{"formula": "CoPtAl₂(110) surface", "sg": "#123", "case": "t_film = 4.2 Å", "xc": "r²SCAN", "remark": "doubtful: it includes the strain energy of another functional's geometry", "surface energy per unit area [J/m2]": 1.72}
{"formula": "C54 titanium disilicide(001) surface", "case": "t_film = 10.7 Å", "xc": "PET-MAD-S 1.6 (machine-learned potential)", "surface energy per unit area [J/m2]": 1.95}
{"formula": "dimanganese antimonide(100) surface", "sg": "#129", "case": "t_film = 5.8 Å", "xc": "SevenNet-l3i5 (machine-learned potential)", "remark": "not the ground state", "surface energy per unit area [J/m2]": 1.28}
{"formula": "PdNiGeSi(010) surface", "sg": "#31", "case": "t_film = 5.7 Å", "xc": "MACE-MPA-0 (machine-learned potential)", "surface energy per unit area [J/m2]": 1.19}
{"formula": "InGaAsSb(11-20) surface", "sg": "#156", "case": "t_film = 4.3 Å", "xc": "PET-OMAD-S+D3(BJ) (machine-learned potential)", "surface energy per unit area [J/m2]": 0.67}
{"formula": "CuZn(11-20) surface", "sg": "#166", "case": "t_film = 5.3 Å", "xc": "PBE+D3", "remark": "doubtful: it includes the strain energy of another functional's geometry", "surface energy per unit area [J/m2]": 1.82}
{"formula": "LiMg₂(0001) surface", "sg": "#194", "case": "t_film = 22.7 Å", "xc": "GGA-PBE", "surface energy per unit area [J/m2]": 0.69}
{"formula": "baddeleyite (zirconia)", "case": "(001) facet, t_film = 7.8 Å", "xc": "PET-OMat-S (machine-learned potential)", "surface energy per unit area [J/m2]": 1.16, "experiment": "ZrO2 (monoclinic, P21/c): mean surface energy = 1.9 J/m² (surface enthalpy, derived from experimental data)"}